Computed values

[rev-vdW-DF2] reaction SiF* + H* → HF* + Si* on Si-terminated ZrSi2(021) (axes c < a < b) (remark: this method missed its lab check): activation energy relative to the separately adsorbed reactants = 2.35 eV
[r2SCAN+rVV10] Si2N2O in the amorphous state, reaction Si-O + CH3OH → Si-OCH3 + H-O of one molecule with one Si-O bond, post-reaction configuration for one bond chosen for a low-lying saddle point, originally 1.63 Å long, with target Si attached to 3 O and 1 N and departing O to 2 Si at 122° relative to the bond (remark: a learned potential made the glass; the attacked bond doesn't fully break): separation between the Si under attack and the departing O = 1.96 angstrom, interatomic distance from the attacked Si center to the O of the reacting molecule = 1.64 angstrom, distance of the transferred hydrogen atom from the molecule's oxygen atom = 2.01 angstrom, distance between the leaving O and the transferred H = 0.99 angstrom
[HSE06 on r2SCAN geometries] amorphous indium gallium zinc oxide with an atomic ratio of In:Ga:Zn = 2:1:3, Zn atom (bonded to 4 O; 2.49 Å from the defect) at interstitial H (charge -1; as a hydroxyl; nearest metals Zn at 2.5 Å, Zn at 2.6 Å, Zn at 2.6 Å, Ga at 2.7 Å and In at 2.7 Å) (remark: such values missed their lab check; a learned potential made the glass; it may ionize in a larger cell; metals trap two of the electrons, and in HSE06 such forms are almost never as stable as charge +1; the sign means little, as η is near 1): nuclear quadrupole coupling constant C_Q of ⁶⁷Zn = -16.2 MHz
[r2SCAN molecular dynamics] clean Si(100) (p(2×2), buckled dimers), one impact of a neutral 25 eV Ar atom, θ = 55°, impact parameters 0.80 Å to the topmost Si and 1.31 Å to Si at 1.4 Å below the top, T = 0 K, depth z positive into the slab from the highest host atom, z < 0 above it (remark: one trajectory, not a mean): instantaneous slab kinetic energy (t = 537.3 fs) = 4.02 eV
[PW6B95-D3(BJ)//ωB97X-D3(BJ)] reactant adduct in the vapor-phase ligand-exchange step PtHF5 + AlH3 → PtH2F4 + AlH2F, triplet spin state (remark: not checked against measurements; a species has a lower, rearranged form; strong spin-orbit coupling is left out): H(298 K) − ΣH(free reactants, 298 K) = -400.1 kJ/mol
[r2SCAN on HSE06 geometries] alpha-Al2O3, pair made of substitutional C on the O site and substitutional F on the O site, charge +1, spin 1, about C1 symmetry, nucleus: Al with 5 O at 1.82 to 2.09 Å and 1 C at 2.10 Å, 2.1 Å from the atom with the most spin (remark: the ground state is unsure; the isotropic part lacks core polarization): ²⁷Al Fermi contact coupling A_iso = 28.5 MHz, ²⁷Al dipolar hyperfine coupling b (A∥ = a_iso + 2b) = 5.17 MHz
[HSE06 on r2SCAN geometries] InGaZnO4 in the amorphous state, In atom (neighbours O at 2.04, 2.07, 2.12, 2.14 and 2.20 Å; nearest metal Ga at 3.15 Å; 3.76 Å from the defect) at an O vacancy holding one H (charge 0; as H on metal; the missing O was bonded to 1 In, 2 Ga and 1 Zn; nearest metals Ga at 1.8 Å, Zn at 2.1 Å, In at 2.3 Å, Ga at 2.4 Å and In at 3.3 Å) (remark: a learned potential made the glass; it may ionize in a larger cell; this form is never the stable one in HSE06): s-orbital spin population in the atom's PAW sphere = 0.004 electrons, spin-up minus spin-down p occupancy of the atom's PAW sphere = 0.002 electrons, net spin of d character in the atom's projector augmented-wave sphere = 0.000 electrons
[optB86b-vdW on r2SCAN geometries] Mo2N (space group I41/amd, No. 141), interstitial Os atom (remark: not checked against measurements; the host's order may not be its lowest; the perfect host can distort, which makes this less sure; a lower, disordered structure isn't counted): solution energy of Os relative to bulk Os = 6.11 eV
[r2SCAN-D4/SMD//B3LYP-D4] the aqueous cleavage of the Si-O bond of Si(OH)-O at a corner of the cube Si8O12, whose other corners bear H (a cluster model of SiO2) by acid hydrolysis with H3O⁺, 3 further explicit waters, etchant at 1 mol/L, associative path (remark: this method missed its lab check; in ωB97M-V/SMD it lies below a neighboring minimum, so is no barrier from that side; probably too high, as the hydronium must stay beside the bond): Gibbs free energy of TS2 (2 H transfers) relative to the separated reactants at 25 °C = 92.2 kJ/mol
[hybrid DFT (HSE06)] hexagonal La2O3 (space group P-3m1, No. 164), substitutional Cu on the La site, charge -1, spin 1/2, about Cs symmetry, nucleus: Cu with 4 O at 1.93 to 2.12 Å and 2 La at 3.20 Å, part of the defect and with the most spin (remark: not checked against measurements): CQ(⁶³Cu) = 42.6 MHz, asymmetry of the EFG tensor = 0.54
[PBEsol on rescaled r2SCAN geometries] Mo (space group Im-3m, No. 229), free-standing 4.91 nm thick (110) film, 22 atomic layers thick, [001] transport direction, T = 300 K (remark: not checked against measurements): ballistic conductance per width G/W at -0.2 eV relative to the Fermi level = 78.3 G₀/nm, ballistic conductance per width G/W at -0.1 eV relative to the Fermi level = 78.7 G₀/nm, ballistic conductance per width G/W at +0.1 eV relative to the Fermi level = 84.2 G₀/nm, ballistic conductance per width G/W at +0.2 eV relative to the Fermi level = 92.0 G₀/nm
[r2SCAN+rVV10 on rescaled rev-vdW-DF2 geometries] S in-diffusion at Si-terminated CoSi2(111), 2.0 S/nm², most stable surface site → most stable subsurface site within the top 2.58 Å (remark: not checked against measurements; the thin clean slab is slightly more stable with its upper planes slid; a lower route may have been missed; the saddle leads to a state with a displaced host atom): overall electronic energy barrier (w/o ZPVE) = 5.02 eV
[optB88-vdW//rev-vdW-DF2] reaction AlH3(N(CH3)3)* → AlH3* + N(CH3)3* on Al-terminated θ-CuAl2(001) precovered with 0.5 iPr-amd per nm², 1.83 nm² cell, iPr-amd: N,N'-diisopropylacetamidinate (remark: the same calculation in rev-vdW-DF2 missed its lab check on clean surfaces' barriers; only an estimate, as no saddle converged; the clean surface's cell may differ in width): TS energy shift, covered minus clean surface, gas-referenced = -0.03 eV
[LAK on r2SCAN geometries] a-In-Ga-O (cation ratio In:Ga = 1:1), Ga atom (bonded to 5 O; 2.36 Å from the defect) at an O vacancy holding two H (charge +2; as one H on metal and a hydroxyl; the missing O was bonded to 3 Ga; nearest metals Ga at 1.9 Å, Ga at 2.0 Å, Ga at 2.4 Å, In at 3.3 Å and Ga at 3.3 Å) (remark: such values missed their lab check; a learned potential made the glass): gallium-71 quadrupolar coupling C_Q = 18.8 MHz
[harmonic transition-state theory on r2SCAN+rVV10//rev-vdW-DF2] surface reaction SiCl4_ad → SiCl3_ad + Cl_ad on Si-terminated TaSi2(10-12) in the presence of 15.7 coadsorbed F per nm², cell cross-section 1.53 nm^2 (remark: the same calculation in rev-vdW-DF2 missed its lab check on clean surfaces' barriers; the surface itself rearranges; the layer rearranges into a lower form than its reference; the layer has a lower arrangement that the search missed; the barrier may be far too high, as the path may not begin at the reactant's lowest pose; counts from the reactant's rearranged layer; the top may be too high, as its layer is in a higher form than the reactant's; the search may have missed a lower arrangement of the layer; may include a further rebuilding of the surface; may be too fast, as any rise to the separated fragments isn't counted): log10 of the forward rate coefficient in s⁻¹ at 200 °C = -10.3, log10 of the forward rate coefficient in s⁻¹ at 300 °C = -6.5, log10 of the forward rate coefficient in s⁻¹ at 400 °C = -3.7
[DFT (r2SCAN)] In (space group I4/mmm, No. 139), bct, sheared along [100] on (011), all other stress components zero (remark: in r2SCAN the structure is unstable, or nearly so, even before it's strained; so low a stress is rough, and there may be a later peak; past the peak, where the crystal may have given way): Cauchy shear stress at 7.9% shear strain = 0.25 GPa
[LAK on r2SCAN geometries] a-In-Ga-O (cation ratio In:Ga = 1:5), O atom (bonded to 1 In and 2 Ga; 3.55 Å from the defect) at interstitial H (charge +1; as a hydroxyl; nearest metals Ga at 2.5 Å, Ga at 2.6 Å, In at 2.8 Å, Ga at 2.8 Å and In at 2.9 Å) (remark: such values missed their lab check; a learned potential made the glass): ¹⁷O C_Q = 5.25 MHz
[PBEsol at r2SCAN's lattice] 4H-SiC, pair made of substitutional Mg on the Si site and substitutional Ti on the Si site, 4H polytype, charge 0, C1 symmetry, local vibrational mode: the 3rd highest of 4, mostly of atoms other than the defect's Mg, in a phonon gap (remark: its lab check passed, but had no case like this; the ground state's spin is unsure): mode frequency (harmonic) = 645 cm-1
[RPBE] Ag diffusion in bulk hcp Ru (remark: the same calculation in r2SCAN missed its lab check): vacancy-mediated migration barrier of substitutional Ag on Ru sites, as an Ag–vacancy pair = 2.17 eV
[r2SCAN + transition-state theory] H_O (one H on an O site) in amorphous In-Sn-Zn oxide with In:Sn:Zn = 4:1:1, site mean (remark: a learned potential made the glass; not checked against measurements; in r2SCAN it would probably ionise first at some sites): log10 rate constant (s⁻¹) at 100 °C for transfer of H from metal to oxygen forming OH, lowest-barrier path, charge state +1 = 1.9, log10 rate constant (s⁻¹) at 250 °C for transfer of H from metal to oxygen forming OH, lowest-barrier path, charge state +1 = 5.1, log10 rate constant (s⁻¹) at 400 °C for transfer of H from metal to oxygen forming OH, lowest-barrier path, charge state +1 = 7.0
[r2SCAN on HSE06 geometries] hexagonal BN, pair made of substitutional Be on the B site and N on the B site, at the measured lattice, charge 0, spin 1/2, about Cs symmetry, nucleus: N with 1 N at 1.38 Å and 2 B at 1.46 to 1.48 Å, 1.38 Å from the atom with the most spin (remark: in a test radical the isotropic part was over 25% off the all-electron value): isotropic hyperfine parameter A_iso of ¹⁴N = 1.31 MHz, dipolar hyperfine coupling T of ¹⁴N (A∥ = A_iso + 2T) = 4.71 MHz
[optB88-vdW//rev-vdW-DF2] the reaction O2* → 2 O* on Al/Cu-terminated η2-CuAl(001) (axes b < c < a) (remark: not checked against measurements): reaction energy for separately adsorbed reactants and products = -4.13 eV
[r2SCAN with half a core hole] a-Ga-Zn-O (cation ratio Ga:Zn = 1:5), O atom (neighbours Ga at 1.83 Å (which has 4 O), Zn at 1.92 Å (4 O), Zn at 2.03 Å (4 O), Zn at 2.14 Å (3 O); 2.46 Å from the defect) at an O vacancy (charge 0; the missing O was bonded to 1 Ga and 2 Zn; nearest metals Zn at 1.6 Å, Zn at 1.6 Å, Ga at 2.4 Å, Zn at 2.7 Å and Zn at 2.8 Å), 1 eV smearing, energy calibration from the experimental ZnO peak position (remark: not checked against measurements; a learned potential made the glass): X-ray absorption cross section at the single peak of the oxygen K edge = 1.54 Mb
[TASK on r2SCAN geometries] tin-doped InSb (F-43m) with a dopant concentration of 9.0×10²⁰ atoms/cm³ (6.25% of the indium replaced), without spin-orbit coupling, r2SCAN+rVV10 cell size and shape kept as before doping, periodically spaced neutral dopants (remark: not checked against measurements; the sampled k-points may miss some valleys): Fermi level relative to the conduction band minimum of the undoped host at the same electron concentration with a jellium background = 1.116 eV